DFT results

With r²SCAN+D3(BJ)-ATM, we obtain for orthorhombic In3 Pd2 Pt1 Zn3 Zr3 in No. 44 a near-Fermi-level density of states (DOS, window half-width ≈ 0.4 eV) of 0.347 states/eV per atom. Calculations on tetragonal Ga1 In3 Sc4 Sr4 in No. 107 (-2% uniaxial strain along [110]) with PBEsol yield a near-Fermi-level density of states (DOS, window half-width ≈ 0.4 eV) of 0.803 states/eV per atom, an E(ε) − E(0) of 1.760 meV atom⁻¹ and a stress along the uniaxial loading direction (positive for tension) of -0.774 GPa.